When CH₂CH₂I(a) → CH₂ICH(a) + H(a) on the Mo(110) facet is calculated with rev-vdW-DF2 (remark: a reactant or product has no intact minimum), the C-H distance in the transition state (breaking bond) is 1.57 Å, the magnitude of the transition state's imaginary frequency (rigid slab) is 1034 cm-1, the net Bader charge on the adsorbate in the transition state is -0.82 e and the zero-point correction to the forward barrier is -0.15 eV.
We ran rev-vdW-DF2 on the reaction CNC(CH₃)NC* + O* → CNC(CH₂)NC* + OH* on the Ru(0001) surface and found that its C-H distance in the transition state (breaking bond) is 1.51 Å, its H-O distance in the transition state (forming bond) is 1.17 Å, its magnitude of the transition state's imaginary frequency (rigid slab) is 1219 cm-1, its net Bader charge on the adsorbate in the transition state is -1.77 e and its zero-point correction to the forward barrier is -0.14 eV.